Simulation summary

Task: estimate the GFN1-xTB (tight binding) result for SnSi4 [R-3m].
Answer: cell volume per atom 23.7 Å³ per atom

Task: estimate the PBE result for PtNiSi2 [Pmc21] (-2.25% biaxial strain in the (001) plane).
Answer: cell volume per atom 13.4 Å³ per atom